Computed values

With DFT-r2SCAN, we obtain for La2Zn7Sn in P-4m2 a real dielectric function ε1(633 nm) of -2.0 and an imaginary dielectric function ε2(633 nm) of 22. With DFT-r2SCAN, we obtain for Ni9Rh2Cu in P4/mmm a resistivity–mean free path product along the worst axis of 11.0 ×10⁻¹⁶ Ω m² and a spin polarization of the current of 44 %. Calculations on Ba2Pt4Zn5 in Fmmm with DFT-r2SCAN yield a volume-normalised absorption cross-section of a small spherical particle in water over 400–700 nm of 22 μm²/μm³ and a volume-normalised absorption cross-section of a small spherical particle in water over 700–1350 nm of 5.6 μm²/μm³. Calculations on AgBi2SbTe4 in P2/m with r2SCAN+rVV10 yield a shortest Ag–Te distance of 3.04 Å, a shortest Sb–Te distance of 3.09 Å and a shortest Bi–Te distance of 3.16 Å.